First-principles data

Li2NbAsO6 (R-3) by optPBE-vdW → E_f -2.20 eV/atom
Rh2Zr3Cd (Fmmm) by DFT (PBEsol) → E_f -0.20 eV/atom
W3S5Te (Cm) by mBEEF (remark: doubtful: it includes the strain energy of another functional's geometry) → E_f -0.60 eV/atom
ordered Ba0.5Sr0.5Sc2InGa (Amm2) by PET-OMat-S (machine-learned potential) → E_f -0.27 eV/atom
beta-SeO2 (Pmc21) by HSE06+D3(BJ) → E_f -0.65 eV/atom; vs expt.: SeO2 (P42/mbc): formation enthalpy -230 kJ/mol, or -0.795 eV/atom (298 K)
BaEu4Sc (P4/mmm) by r2SCAN meta-GGA → E_f 0.08 eV/atom
NbMoCo2 (Cmmm) by r2SCAN meta-GGA → E_f 0.12 eV/atom
LiAlTe2 (P-3m1) by DFT (PBEsol) → E_f -0.63 eV/atom
Li2TlBiBr6 (R-3) by DFT (PBEsol) → E_f -1.21 eV/atom
BeCd2ZnS4 (R3m) by LAK (remark: doubtful: it includes the strain energy of another functional's geometry) → E_f -0.93 eV/atom
Ga2AlPBi2 (I-4m2) by BLYP (remark: doubtful: it includes the strain energy of another functional's geometry) → E_f -0.10 eV/atom
ordered Cd2As0.5P0.5At (I-4) by rev-vdW-DF2 (remark: doubtful: it includes the strain energy of another functional's geometry) → E_f -0.26 eV/atom
BaPdBiO6 (P312) by r2SCAN+rVV10 → E_f -1.23 eV/atom
HgAl2SnBr4 (C2/m) by PET-MAD-S 1.6 (machine-learned potential) → E_f -0.52 eV/atom
ordered Sr0.5Ca0.5Au (Amm2) by vdW-DF-cx (remark: doubtful: it includes the strain energy of another functional's geometry) → E_f -0.76 eV/atom
LiBaAs (P-6m2) by AM05 → E_f -0.92 eV/atom
SrMgNI (P6_3mc) by r2SCAN meta-GGA → E_f -1.06 eV/atom
ZnZrN2 (I-42d) by optB88-vdW (remark: doubtful: it includes the strain energy of another functional's geometry) → E_f -1.02 eV/atom
ScGaAl (Pmma) by DFT-LDA (remark: doubtful: it includes the strain energy of another functional's geometry) → E_f -0.56 eV/atom
TaPt2Cu (Pmmm) by SCAN (remark: doubtful: it includes the strain energy of another functional's geometry) → E_f -0.65 eV/atom
InGe2Sb (I-42d) by r2SCAN meta-GGA → E_f 0.06 eV/atom
Zr4PdZn (Cmmm) by SevenNet-l3i5 (machine-learned potential) → E_f -0.32 eV/atom
WHf3Te8 (P-6m2) by DFT-LDA (remark: doubtful: it includes the strain energy of another functional's geometry) → E_f -0.47 eV/atom
Pt2CuAl4 (P4/mmm) by HSE06 hybrid DFT (remark: doubtful: it includes the strain energy of another functional's geometry) → E_f -0.88 eV/atom
ordered Ge0.4Sn0.6S0.8Se1.2 (P3m1) by BEEF-vdW → E_f -0.25 eV/atom
W2Mo2Se7S (P1) by HSE06+D3(BJ) → E_f -0.74 eV/atom
SrPt5 (P6/mmm) by r2SCAN+rVV10+SOC → E_f -0.54 eV/atom
ScZrRh2 (Fm-3m) by AM05 → E_f -0.85 eV/atom
Zr3Co4Zn (R-3m) by DFT (PBEsol) → E_f -0.30 eV/atom
ordered Hf0.25Zr0.25Ti0.5N (Cmmm) by PET-OMAD-S (machine-learned potential) → E_f -1.91 eV/atom
MgCd5S4Se2 (Cm) by DFT (PBEsol) → E_f -0.73 eV/atom
Rb2CaSnO4 (P2/m) by r2SCAN meta-GGA → E_f -2.07 eV/atom